First-principles data

Crystal; Space group; System; Functional; Remark; Result
rutile tin dioxide; P42/mnm; Zn_Sn, charge -1, spin 1/2, about Cs symmetry, nucleus: Sn with 6 O at 2.01 to 2.08 Å, 4.69 Å from the atom with the most spin; r2SCAN on HSE06 geometries; -; net spin on the atom (in its Voronoi cell) -0.001 electrons
RhCl(PF3)2* dissociation into RhCl(PF3)* and PF3* on Al-precovered Rh(111) (11.4 Al/nm²); -; lateral cell area: 1.57 nm²; harmonic transition-state theory on optB88-vdW//rev-vdW-DF2; "the same calculation in rev-vdW-DF2 missed its lab check on clean surfaces' barriers; the surface itself rearranges; the layer rearranges into a lower form than its reference; an adsorbed state may be short-lived; it may split as it lands; counts from the reactant's rearranged layer; the top may be too high, as its layer is in a higher form than the reactant's; the search may have missed a lower arrangement of the layer; may be too fast, as any rise to the separated fragments isn't counted"; "log10 of the forward rate constant in s⁻¹ (200 °C) 1.6; log10 of the forward rate constant in s⁻¹ (300 °C) 3.6; log10 of the forward rate constant in s⁻¹ (400 °C) 5.1"
amorphous Si4O5N2; -; reaction Si-O + HCl → Si-Cl + H-O of one molecule with one Si-O bond, at one 1.61 Å bond picked as typical, with the attacked Si bonded to 2 O and 2 N, and the leaving O to 2 Si at an angle of 167° to the bond; PBE0-D3(BJ) on r2SCAN+rVV10 geometries; "barely checked against measurements; a learned potential made the glass; probably about 0.2 eV too low, to judge by coupled cluster on molecules; the highest of 2 saddles; a higher saddle may lie on the way"; "transition-state energy (relative to the free gas and the empty glass) 1.49 eV; activation barrier (from the molecule's lowest state beside the bond) 1.02 eV"
amorphous In-Ga-Zn-O (In:Ga:Zn = 2:1:2); -; O atom (bonded to 2 In and 2 Zn at 1.99 to 2.21 Å), pristine, quenched model 5; r2SCAN meta-GGA; "such values missed their lab check; a learned potential made the glass"; "quadrupole coupling C_Q of ¹⁷O 2.34 MHz; field-gradient asymmetry η 0.67"
monoclinic gallium oxide; -; In_Ga-S_O, charge +1, spin 1/2, on the O site with 3 Ga at a mean 1.91 Å and the Ga site with 6 O at a mean 2.00 Å, about C1 symmetry, nucleus: Ga with 6 O at 1.92 to 2.06 Å, 3.17 Å from the atom with the most spin; HSE06 hybrid DFT; this charge is never the stable one; "quadrupole coupling eQVzz/h of ⁶⁹Ga 10.4 MHz; field-gradient asymmetry η 0.22; net spin on the atom (in its Voronoi cell) -0.004 electrons; net s spin on the atom (in its PAW sphere) -0.002 electrons; net p spin on the atom (in its PAW sphere) -0.003 electrons"
transformation of HF plus Cd(OH)(SeH)(H2O)2 into CdF(OH)(H2O)2 plus SeH2 under aqueous conditions; -; solutes in molecular (undissociated) form, 1 M in pure water, implicit solvation only; r2SCAN-D4/SMD//B3LYP-D4; "checked against only a few measurements; the continuum hydrates HF too weakly"; Gibbs energy of reaction at 25 °C 41.6 kJ/mol
interstitial carbon near the 4H-SiC(1-100)/SiO2 interface; -; 0.6 Å into the amorphous SiO2 from interface 2, bonded to 1 C + 1 O at charge +2, bonded to 1 C + 2 Si at charge -2, Fermi level at the VBM of 4H-SiC, against graphite; HISS; "one site in one model; not checked against measurements"; "formation energy (charge +2) 0.28 eV; formation energy (charge +1) 0.82 eV; formation energy (charge 0) 2.76 eV; formation energy (charge -1) 6.06 eV"
interstitial O in amorphous InGaZnO4 (cooled at 3 K/ps); -; at a site where it rests at charge 0 as a peroxide ion, with O bonded to Ga at 2.01 Å, In at 2.19 Å, In at 2.30 Å, and O bonded to Zn at 1.96 Å, In at 2.42 Å; r2SCAN meta-GGA; "a learned potential made the glass; not checked against measurements, and a related check on crystals missed; a single hole may be bound too weakly; one site in one model"; "transition level below conduction band (0/-1) 0.77 eV; transition level below conduction band (-1/-2) 0.81 eV; transition level above valence band (0/-1) 0.78 eV; transition level above valence band (-1/-2) 0.74 eV"
CH3CH(CH3)NC(CH3)NC(CH3)CH3 adsorbed on Al/Cu-terminated θ-CuAl2(101); -; -; detailed balance with unit sticking on r2SCAN+rVV10//rev-vdW-DF2; the same calculation in rev-vdW-DF2 missed its lab check on binding energies; "log10 of the desorption rate constant in s⁻¹ (200 °C) -6.4; log10 of the desorption rate constant in s⁻¹ (300 °C) -1.7; log10 of the desorption rate constant in s⁻¹ (400 °C) 1.5"
amorphous HfO2 with 6.7 OH groups/nm²; -; W atom (bonded to 6 Cl, and to O of the surface) of intact adsorbed WCl6, areal coverage of 0.84 per square nanometer; r2SCAN+rVV10; "one small patch, and a learned potential made the glass; at best metastable, as a reacted form is lower; a bond of the surface opens"; "shortest bond length W-Cl 2.31 Å; longest bond length W-Cl 2.53 Å; bond length W-O (to the surface) 1.78 Å; height above the adsorbate-free surface's top heavy atom 0.5 Å"
hydroxylated wurtzite ZnO(0001), with 5.6 bridging OH per nm²; -; reaction O-H* + Ta(NMe2)5 → O-Ta(NMe2)4* + HNMe2 (first ligand exchange), 1.08 nm² cell; rev-vdW-DF2//r2SCAN+rVV10; "r2SCAN+rVV10 missed its lab check on barriers; the polar slab has an unscreened field"; "activation barrier (from the adsorbed state) 0.18 eV; transition-state energy (relative to the separated reactants) -0.98 eV; reverse barrier (from the adsorbed products) 0.11 eV"
one B atom on free-standing monolayer h-BN with a four-atom hole (one N and its three neighbours) whose 6 rim atoms are replaced by O; -; in the landing configuration; r2SCAN+rVV10; bonds of the sheet break open; "distance from the sheet's mid-plane 1.11 Å; Bader charge of B 0.70 e; magnetic moment in the PAW sphere of B 0.30 μB; shortest distance from the guest B to the sheet's O 1.32 Å; shortest distance from the guest B to the sheet's B 1.65 Å; largest displacement of an atom of the sheet 2.24 Å"
AbbA–CaaC–AccA–CaaC-stacked 4L GaSe; -; bottom-up stacking notation, uppercase anions; optB86b-vdW; "not checked against measurements; sensitive to the choice of valence shells"; interlayer binding energy (per interface) 18.63 meV/Å²
the reaction HCHO* → HCO* + H* on Si-terminated ZrSi2(021) (axes c < a < b); -; -; r2SCAN+rVV10//rev-vdW-DF2; not checked against measurements; reaction energy (each species adsorbed separately) 0.13 eV
amorphous In-Ga-Zn oxide (In:Ga:Zn = 2:1:1); -; "O atom (bonded to 2 In and 1 Ga; 3.04 Å from the defect) at an O vacancy holding one H (charge -1; as H on metal; the missing O was bonded to 1 In, 2 Ga and 1 Zn; nearest metals Ga at 1.6 Å, Ga at 1.6 Å, Zn at 2.1 Å, In at 2.1 Å and In at 3.7 Å)"; LAK on r2SCAN geometries; "such values missed their lab check; a learned potential made the glass; it may ionize in a larger cell; metals trap two of the electrons, and in HSE06 such forms are almost never as stable as charge +1"; quadrupole coupling C_Q of ¹⁷O 3.78 MHz
a single Re adatom on Cu(110); -; -; r2SCAN+rVV10; "this method missed its lab check on metal adatoms; functionals disagree on its spin; one such structure, met by chance"; adsorption energy from the free atom, once it has entered or rearranged the surface -4.739 eV
Al(N(CH3)2)2Br adsorbed on Al-terminated D023-ZrAl3(110); -; -; optB88-vdW//rev-vdW-DF2; the same calculation in rev-vdW-DF2 missed its lab check; "adsorption energy (negative if bound) -3.06 eV; formation energy (against Al(s), HBr(g), CH4(g), NH3(g) and H2(g)) -1.18 eV"
cubic SrTiO3 (Pm-3m) with a 12.5% Sb fraction on the Ti sublattice (2.1×10²¹ cm⁻³); -; neutral dopants arranged periodically, fixed undoped r2SCAN cell, without spin-orbit interaction; HSE06 on r2SCAN geometries; not checked against measurements; calculated band gap of the undoped host 3.307 eV
h-BN; P63/mmc; Si on B's site next to a vacancy of N, at the measured lattice, charge +1, spin 1/2, about C2 symmetry, nucleus: B with 3 N at 1.44 to 1.47 Å, 2.45 Å from the atom with the most spin, mean of 2 alike; r2SCAN on HSE06 geometries; -; "quadrupole coupling eQVzz/h of ¹¹B 3.65 MHz; net spin on the atom (in its Voronoi cell) 0.006 electrons"
clean Ru(0001); -; Si atom (bonded to 3 O and C) of intact adsorbed Si(nPr)(OMe)3, areal coverage of 0.63 per square nanometer; r2SCAN ΔSCF on r2SCAN+rVV10 geometries; its lab check passed, but had no case like this; core-level Si 2p3/2 binding energy (from the Fermi level, calibrated to one measured line) 102.55 eV
amorphous ternary oxide containing indium and zinc in a mole ratio of 1 to 2; -; "Zn atom (bonded to 4 O; 3.18 Å from the defect) at interstitial H (charge -1; as H on metal; nearest metals Zn at 1.6 Å, Zn at 1.7 Å, Zn at 3.2 Å, Zn at 3.2 Å and Zn at 3.2 Å)"; r2SCAN meta-GGA; "not checked against measurements; a learned potential made the glass; usually not the lowest form at this charge; without the cell's charged background, about 0.2 eV higher per unit of positive charge; with the core hole its sign may differ"; "initial-state Zn 1s binding-energy shift (relative to its element's mean in the defect-free film) -0.06 eV; initial-state Zn 1s binding-energy shift (relative to the same atom without the defect) -0.09 eV"
amorphous In-Ga-Zn oxide (In:Ga:Zn = 1:4:1); -; "O atom (bonded to 2 Ga and 1 Zn; to 1 In, 2 Ga and 1 Zn without the defect; 3.51 Å from the defect) at interstitial H (charge -1; as a hydroxyl; nearest metals Ga at 2.5 Å, Zn at 2.5 Å, Ga at 2.5 Å, Ga at 2.5 Å and Ga at 2.7 Å)"; r2SCAN meta-GGA; "not checked against measurements; a learned potential made the glass; metals trap two of the electrons, and in HSE06 such forms are almost never as stable as charge +1; includes a lasting rearrangement of the glass; without the cell's charged background, about 0.2 eV higher per unit of positive charge; with the core hole its sign may differ"; "initial-state O 1s binding-energy shift (relative to its element's mean in the defect-free film) -0.52 eV; initial-state O 1s binding-energy shift (relative to the same atom without the defect) -0.74 eV"
NbP; I41md; free-standing 1.71 nm diameter [100] nanowire, 48 atoms per repeat, as Nb24P24, 300 K, current along the wire; PBEsol on rescaled r2SCAN geometries; "not checked against measurements; another spin state competes"; "ballistic conductance 6.54 G₀; ballistic conductance per cross-sectional area 0.224 ×10¹⁵ S/m²; ratio to the bulk's ballistic conductance per area 3.47; ratio to the bulk's conductivity (at the same constant relaxation time) 1.03; share of the ballistic conductance in the majority spin channel 57 %"
4H-silicon carbide; P63mc; complex formed by substitutional Sc on the Si site and substitutional vanadium on the Si site, 4H polytype, charge -1, spin 1/2, on the quasi-cubic site of Si and the quasi-cubic site of Si, about C1 symmetry, nucleus: Si with 4 C at 1.83 to 1.91 Å, 3.09 Å from the atom with the most spin; HSE06 hybrid DFT; the isotropic part lacks core polarization; "isotropic ²⁹Si hyperfine coupling a -32.3 MHz; axial ²⁹Si hyperfine coupling b (A∥ = a + 2b) -1.71 MHz"
reaction MoH2(cyclo[C(CH2CH2)CHCHCHCH])(EtCp)* → MoH2(EtCp)* + cyclo[C(CH2CH2)CHCHCHCH]* on Mo(110); -; -; harmonic transition-state theory on rev-vdW-DF2; "this method missed its lab check on barriers; an adsorbate's ring lies on the surface, and has nearly left its metal"; "log10 of the forward rate constant in s⁻¹ (200 °C) 10.3; log10 of the forward rate constant in s⁻¹ (300 °C) 10.8; log10 of the forward rate constant in s⁻¹ (400 °C) 11.2"
diffusion of the pair of substitutional Cl and a vacancy on Al sites along the Σ5 (310)[001] symmetric tilt grain boundary in L12 Al3Sc; -; -; RPBE; not checked against measurements; migration barrier (along [001]) 1.32 eV
amorphous ternary oxide containing indium and gallium in a mole ratio of 2 to 1; -; O atom (bonded to 4 In at 2.06 to 2.42 Å), pristine, quenched model 8; r2SCAN meta-GGA; "such values missed their lab check; a learned potential made the glass; the sign means little, as η is near 1"; "quadrupole coupling C_Q of ¹⁷O 2.24 MHz; field-gradient asymmetry η 0.94"
Au(001)/wz-Al0.67Sc0.33N(0001)/Au(001) heterostructure under short-circuit conditions; -; 8 cation layers thick, ordered alloy with zigzag minority-cation chains, fcc Au strained to match the film, abrupt interfaces, single domain, layers numbered from the interface the polarization points away from; r2SCAN+rVV10; not checked against measurements; "mean cation Bader charge in cation plane 7 2.24 e; mean cation Bader charge in cation plane 8 2.20 e"
Ti72B18N10 as a non-crystalline solid; -; quenched from the melt, no thermal motion; r2SCAN + Kubo-Greenwood on PBEsol geometries; "this method missed its lab check on glasses; a learned potential made the glass"; residual resistivity 194 μΩ cm
the reaction TaCp(CO)2* → TaCp(CO)* + CO* on N-terminated ε-TaN(10-11); -; -; harmonic transition-state theory on RPBE//rev-vdW-DF2; -; log10 of the backward rate constant in s⁻¹ (300 °C, per site at unit coverages) 10.1
Al3Ru2; I4/mmm; -; RPBE on rescaled r2SCAN geometries; not checked against measurements; bulk ballistic conductance per area at 300 K (along [1-10]) 0.501 ×10¹⁵ S/m²
amorphous In-Ga oxide (In:Ga = 1:1); -; "In atom (with a share of the trapped electrons; neighbours O at 2.09, 2.22, 2.24 and 2.27 Å; nearest metal Ga at 2.66 Å; 2.82 Å from the defect) at an O vacancy holding one H (charge -1; as H on metal; the missing O was bonded to 1 In and 2 Ga; nearest metals Ga at 2.0 Å, Ga at 2.2 Å, In at 2.3 Å, In at 2.8 Å and In at 3.5 Å)"; r2SCAN meta-GGA; "not checked against measurements; a learned potential made the glass; metals trap two of the electrons, and in HSE06 such forms are almost never as stable as charge +1; includes a lasting rearrangement of the glass; without the cell's charged background, about 0.2 eV higher per unit of positive charge; with the core hole its sign may differ"; "initial-state In 1s binding-energy shift (relative to its element's mean in the defect-free film) 0.27 eV; initial-state In 1s binding-energy shift (relative to the same atom without the defect) 0.29 eV"